Simulation summary

GGA-PBEsol run on ordered Si₁.₅Ge₀.₅C in #119 finished: density of states N(E) averaged over approximately E_F ± 0.2 eV = 0.197 states/eV per atom
GGA-PBEsol run on Fe2MnNi in P2/m (remark: doubtful) finished: density of states N(E) averaged over approximately E_F ± 0.2 eV = 1.313 states/eV per atom, mean Fermi velocity ⟨v_F⟩ = 2.266 10⁵ m/s, spin polarisation of the electronic states near the Fermi level = 30.57 %, maximum spin magnetic moment on a single atom = 1.690 μ_B
TPSS run on Ta-Cu-Al compound TaCuAl₂ in #139, sheared by +3.38% between the [100] and [001] axes finished: density of states N(E) averaged over approximately E_F ± 0.2 eV = 1.104 states/eV per atom, mean Fermi velocity ⟨v_F⟩ = 2.731 10⁵ m/s
GGA-PBEsol run on CeLaSb2Te2 in P4mm, -1.5% uniaxial strain along [100] (remark: doubtful) finished: density of states N(E) averaged over approximately E_F ± 0.2 eV = 1.036 states/eV per atom, spin polarisation of the electronic states near the Fermi level = 71.94 %
GGA-PBEsol run on Fe5Co2MnNi2 in P4/mmm, -1% uniaxial strain along [100] finished: density of states N(E) averaged over approximately E_F ± 0.2 eV = 1.236 states/eV per atom, spin polarisation of the electronic states near the Fermi level = -43.12 %, maximum spin magnetic moment on a single atom = 2.679 μ_B, total energy per atom referenced to zero strain = 0.119 meV/atom, axial stress under uniaxial loading (tensile positive) = -0.224 GPa
GGA-PBE run on Ru-Re compound RuRe₄ in #139, at 3 GPa finished: density of states N(E) averaged over approximately E_F ± 0.2 eV = 0.953 states/eV per atom
GGA-PBE run on antifluorite Mg₂Pb, at 8 GPa finished: density of states N(E) averaged over approximately E_F ± 0.2 eV = 0.071 states/eV per atom
GGA-PBEsol run on CoMnCS in #31 finished: density of states N(E) averaged over approximately E_F ± 0.2 eV = 0.599 states/eV per atom
GGA-PBEsol run on Ni3Cu3Sn2 in Amm2, +1.5% biaxial strain in the (001) plane, other dimensions held finished: density of states N(E) averaged over approximately E_F ± 0.2 eV = 0.532 states/eV per atom, total energy per atom referenced to zero strain = 6.067 meV/atom, avg. in-plane stress (+ = tension) = 4.952 GPa
DFT-LDA run on copper scandium oxide CuScO₂ in #123 finished: density of states N(E) averaged over approximately E_F ± 0.2 eV = 0.276 states/eV per atom, mean Fermi velocity ⟨v_F⟩ = 5.390 10⁵ m/s
GGA-PBE run on iron nickel selenide Fe₃Ni₃Se₄ in #8 finished: density of states N(E) averaged over approximately E_F ± 0.2 eV = 0.910 states/eV per atom, spin polarisation of the electronic states near the Fermi level = -43.99 %, maximum spin magnetic moment on a single atom = 2.621 μ_B
r²SCAN run on tin carbide SnC in #187 finished: density of states N(E) averaged over approximately E_F ± 0.2 eV = 0.444 states/eV per atom, mean Fermi velocity ⟨v_F⟩ = 8.237 10⁵ m/s
GGA-PBEsol run on CaGeP₂ in #156 (remark: doubtful) finished: density of states N(E) averaged over approximately E_F ± 0.2 eV = 0.342 states/eV per atom
WC run on In-Tl-Bi compound InTlBi₂ in #156 finished: density of states N(E) averaged over approximately E_F ± 0.2 eV = 0.121 states/eV per atom
GGA-PBE run on Co-Fe compound CoFe in #187 finished: density of states N(E) averaged over approximately E_F ± 0.2 eV = 1.704 states/eV per atom, mean Fermi velocity ⟨v_F⟩ = 2.540 10⁵ m/s
vdW-DF-cx run on ordered Mg₀.₅Hg₀.₅Se in #166 (remark: doubtful) finished: density of states N(E) averaged over approximately E_F ± 0.2 eV = 0.101 states/eV per atom
GGA-PBE run on rock-salt ZrS in #225 (remark: doubtful) finished: density of states N(E) averaged over approximately E_F ± 0.2 eV = 0.677 states/eV per atom, mean Fermi velocity ⟨v_F⟩ = 8.012 10⁵ m/s
GGA-PBEsol run on Ti₃VC₂N₂ in #160, under biaxial strain of -3% in the (0001) plane finished: density of states N(E) averaged over approximately E_F ± 0.2 eV = 0.392 states/eV per atom, total energy per atom referenced to zero strain = 33.70 meV/atom, avg. in-plane stress (+ = tension) = -19.72 GPa
DFT-LDA run on K-Mg-Sn compound K₂Mg₅Sn₃ in #139 (remark: doubtful) finished: density of states N(E) averaged over approximately E_F ± 0.2 eV = 0.210 states/eV per atom
GGA-PBE run on lead hafnium tantalum oxide Pb₂HfTaO₆ in #123, under biaxial strain of -1% in the (001) plane finished: density of states N(E) averaged over approximately E_F ± 0.2 eV = 0.325 states/eV per atom
r²SCAN run on BaSrNb2O6 in P4/mmm finished: density of states N(E) averaged over approximately E_F ± 0.2 eV = 0.248 states/eV per atom
PW91 run on In5PSb4 in R3m (remark: doubtful) finished: density of states N(E) averaged over approximately E_F ± 0.2 eV = 0.046 states/eV per atom
rSCAN run on Hf2NbVSi4 in Pmmm finished: density of states N(E) averaged over approximately E_F ± 0.2 eV = 0.520 states/eV per atom
GGA-PBE run on ordered W₀.₅Mo₀.₅O₃ in #123, at 5 GPa (remark: doubtful) finished: density of states N(E) averaged over approximately E_F ± 0.2 eV = 0.061 states/eV per atom